First-principles data

Formula, Symmetry, Case, Functional, Remark, Defect formation energy [eV]
trigonal Mo3TiSe4Te4, "P3m1, trigonal", "neutral molybdenum vacancy (V(Mo)) (site 2 of 3), vs. pure elements, 36 atoms/cell", r2SCAN+rVV10, -, 4.07
rhombohedral Mg8SrBa3, "R3m, rhombohedral", "neutral strontium vacancy (V(Sr)), vs. pure elements, 48 atoms/cell", HSE06, doubtful: it includes the strain energy of another functional's geometry, 1.47
cubic Hg3BeTe4, "P-43m, cubic", "neutral mercury vacancy (V(Hg)), vs. pure elements, 32 atoms/cell", r2SCAN, doubtful, 1.32
trigonal Pt2HfS3Se3, "P3m1, trigonal", "neutral selenium vacancy (V(Se)) (site 1 of 3), vs. pure elements, 36 atoms/cell", r2SCAN+D3(BJ), -, 2.26
SnZrS4, -, "neutral tin on the zirconium site (Sn(Zr)) in a sheet, vs. pure elements, 36 atoms/cell", LDA, doubtful: it includes the strain energy of another functional's geometry, 4.04
hcp barium, "P63/mmc, hexagonal", "neutral interstitial neon (Ne(i)), vs. pure elements, 36 atoms/cell", PBEsol, -, 0.94
monoclinic CoRuSr2O6, "C2/m, monoclinic", "neutral cobalt vacancy (V(Co)), vs. pure elements, 40 atoms/cell", PBEsol, doubtful, 2.68
triclinic Ag2BaGeSeTe3, "P1, triclinic", "neutral silver vacancy (V(Ag)) (site 1 of 2), vs. pure elements, 32 atoms/cell", MS0, doubtful: it includes the strain energy of another functional's geometry, 0.30
tetragonal Sn3PdSr, "I4mm, tetragonal", "neutral palladium vacancy (V(Pd)), vs. pure elements, 25 atoms/cell", PBEsol, -, 1.50
rhombohedral Ga2NiFe4, "R-3m, rhombohedral", "neutral nickel on the iron site (Ni(Fe)) (next to 7 Fe, 4 Ga and 3 Ni), vs. pure elements, 28 atoms/cell", PET-OMat-S (machine-learned potential), -, -0.07
cubic CrMo3, "Pm-3n, cubic", "neutral molybdenum vacancy (V(Mo)), molybdenum-rich, 32 atoms/cell", SevenNet-0 (machine-learned potential), -, 2.72
triclinic MoTiSeTe3, "P-1, triclinic", "neutral interstitial copper (Cu(i)), vs. pure elements, 24 atoms/cell", r2SCAN, doubtful: it includes the strain energy of another functional's geometry, 0.18
HfAg2Cl6, -, "neutral chlorine vacancy (V(Cl)) in a sheet, vs. pure elements, 36 atoms/cell", r2SCAN, -, 3.70
hexagonal Ir3Cr, "P63/mmc, hexagonal", "neutral iridium vacancy (V(Ir)), iridium-rich, 24 atoms/cell", rVV10, doubtful: it includes the strain energy of another functional's geometry, 1.89
tetragonal RuSc2MgC, "P4/mmm, tetragonal", "neutral magnesium vacancy (V(Mg)), vs. pure elements, 30 atoms/cell", r2SCAN+SOC, doubtful: it includes the strain energy of another functional's geometry, 1.31
trigonal Al2TaTi3N2, "P3m1, trigonal", "neutral native nitrogen interstitial (N(i)), vs. pure elements, 32 atoms/cell", r2SCAN, -, -1.12
orthorhombic Ni4Zr3Sb2As2, "Fmm2, orthorhombic", "neutral antimony vacancy (V(Sb)), vs. pure elements, 33 atoms/cell", LDA, doubtful: it includes the strain energy of another functional's geometry, 4.88
LaAgGeTe3, P21/m, "neutral Te vacancy (next to 1 Ag, 2 Ge and 3 La), 24-atom cell, from the pure elements", MS-PBEl, doubtful: it includes the strain energy of another functional's geometry, 2.24
NiAg2Cu4, I4mm, "neutral Ni vacancy, 35-atom cell, from the pure elements", PET-OMat-S (machine-learned potential), -, 0.62
tetragonal Au5Hf3, "P4/mmm, tetragonal", "neutral gold vacancy (V(Au)) (site 2 of 3), gold-rich, 32 atoms/cell", r2SCAN, -, 1.62
hexagonal Hf3C2Sb, "P63/mmc, hexagonal", "neutral hafnium vacancy (V(Hf)) (3-fold site), vs. pure elements, 48 atoms/cell", optB88-vdW, doubtful: it includes the strain energy of another functional's geometry, 3.65
monoclinic Ta3Ti5C4, "Cm, monoclinic", "neutral carbon vacancy (V(C)) (next to 1 Ta and 5 Ti), vs. pure elements, 24 atoms/cell", r2SCAN+SOC, -, 2.97
Rh3S8, R-3, "neutral S interstitial, 33-atom cell, Rh-rich", BEEF-vdW, doubtful: it includes the strain energy of another functional's geometry, 3.92
monoclinic Sc2YCaSe4, "P2/m, monoclinic", "neutral yttrium on the calcium site (Y(Ca)), vs. pure elements, 32 atoms/cell", r2SCAN, -, 0.47